Calculated properties

1. orthorhombic Nb$_{6}$WFe (No. 38): PET-OMat-S (machine-learned potential) incompressibility 184 GPa
2. tetragonal MoCo$_{4}$Al$_{5}$ (No. 123): DFT-PBEsol incompressibility 192 GPa
3. tetragonal TbPdAl$_{5}$ (No. 123): PET-OMat-S (machine-learned potential) incompressibility 87 GPa
4. monoclinic YScO$_{4}$ (No. 8): SevenNet-0 (machine-learned potential) incompressibility 117 GPa
5. rhombohedral Mg$_{2}$Zn$_{5}$S$_{5}$Se$_{2}$ (No. 160): PET-OMat-S (machine-learned potential) incompressibility 60 GPa
6. orthorhombic ordered CuTe$_{0.5}$S$_{0.5}$ (No. 36): MACE-MPA-0 (machine-learned potential) incompressibility 28 GPa
7. tetragonal ordered Hf$_{0.2}$Ti$_{0.8}$N (No. 139): SevenNet-0 (machine-learned potential) incompressibility 297 GPa
8. tetragonal CaPdBN (No. 129): DFT-PBEsol incompressibility 133 GPa
9. trirutile ZnTa$_{2}$O$_{6}$: MACE-MPA-0 (machine-learned potential) incompressibility 182 GPa
10. rhombohedral Mn$_{4}$GeTe$_{5}$ (No. 166): PET-OMat-S (machine-learned potential) (remark: not the ground state) incompressibility 44 GPa
11. tetragonal BaWO$_{4}$, I41/a before relaxation: DFT-PBEsol incompressibility 63 GPa; vs experiment: bulk modulus = 57 GPa
12. RbLiHfF6 (P312): DFT-PBEsol incompressibility 26 GPa
13. monoclinic InHOSe (No. 11): DFT-PBEsol incompressibility 44 GPa
14. orthorhombic Ni$_{2}$CoAl$_{5}$ (No. 44): SevenNet-l3i5 (machine-learned potential) incompressibility 150 GPa
15. hexagonal LuZnGe (No. 194), with the lattice vectors of LaZnGe: SevenNet-l3i5 (machine-learned potential) incompressibility 41 GPa
16. MnCd2 (P4/mmm), on the lattice of MnAl2: PET-OMat-S (machine-learned potential) incompressibility 279 GPa